Calculated properties

rearranged form of amorphous HfO2 with F, then modified (added HF: 1.7 per nm²), recoil ejection of H2O from the surface, one run with H$_{2}$O recoiling as a unit at an initial 1.717 eV along the outward normal, bound to the surface by 1 O–Hf bond, its O starting 0.58 Å below the uppermost atom, 1.19 nm² supercell at 0 K
functional: r2SCAN molecular dynamics
remark: may be off, as the trajectory didn't conserve energy well; a learned potential made the glass
vertical displacement of H$_{2}$O at 13.3 fs: 0.54 Å
vertical displacement of H$_{2}$O at 28.3 fs: 1.02 Å
vertical displacement of H$_{2}$O at 47.8 fs: 1.52 Å
vertical displacement of H$_{2}$O at 71.8 fs: 2.00 Å